First-principles data

Al3CuGe2Y3 [P31m], neutral aluminum vacancy, 27-atom cell by r²SCAN -> mean outward shift of the defect site's first shell of neighbours 0.062 Å, largest shift of a host atom 0.128 Å
Al2As3In [Cmc21], (100) slab, 12.3 Å film by SCAN+rVV10 -> ionization energy 5.6 eV